DFT results

We ran RPBE on the twin boundary on (22-41) in WC-type TaN (remark: not checked against measurements) and found that its work of separation is 3.01 J/m².